Simulation summary

PBEsol predicts that La$_{2}$Rh$_{4}$FeSb$_{3}$ (No. 115) (with the lattice vectors of La$_{2}$Rh$_{4}$FeAs$_{3}$) has an elastic stiffness c13 of 223.5 GPa, an elastic stiffness c33 of 329.5 GPa, an elastic stiffness c44 of 69.07 GPa, a maximum atom-resolved spin moment of 2.650 μB, a Poisson's ratio (Voigt–Reuss–Hill average) of 0.385 and an aggregate compressional wave velocity V$_{P}$ of 5.516 km s⁻¹.
r2SCAN predicts that gamma-MoC (P-6m2) has an elastic stiffness c13 of 165.8 GPa, an elastic stiffness c33 of 893.1 GPa, an elastic stiffness c44 of 264.7 GPa, a Poisson's ratio (Voigt–Reuss–Hill average) of 0.219, an aggregate compressional wave velocity V$_{P}$ of 8.978 km s⁻¹ and an isotropic aggregate V$_{S}$ of 5.383 km s⁻¹. In experiments on MoC (hexagonal), the Poisson's ratio is 0.204.
PBEsol predicts that CdTiWO$_{6}$ (No. 163) has an elastic stiffness c13 of 77.72 GPa, an elastic stiffness c33 of 134.8 GPa, an elastic stiffness c44 of 40.65 GPa, a Poisson's ratio (Voigt–Reuss–Hill average) of 0.320, an aggregate compressional wave velocity V$_{P}$ of 5.486 km s⁻¹ and an isotropic aggregate V$_{S}$ of 2.820 km s⁻¹.
HISS+SOC predicts that GaAl$_{3}$P$_{3}$Bi (No. 160) has an elastic stiffness c13 of 41.22 GPa, an elastic stiffness c33 of 160.6 GPa, an elastic stiffness c44 of 42.65 GPa, a Poisson's ratio (Voigt–Reuss–Hill average) of 0.253, an aggregate compressional wave velocity V$_{P}$ of 5.879 km s⁻¹ and an isotropic aggregate V$_{S}$ of 3.379 km s⁻¹.